With r2SCAN, we obtain for CuGaO2 (No. 122) a L* (CIELAB colour) of 38, a CIELAB red-green coordinate a* of 0.00, a b* value of 0.00 and a chroma in the CIE L*a*b* colour space of 1.

Calculations on Ba2CaZn3F12 (No. 166) with r2SCAN yield a volume of 14.3 Å3/atom.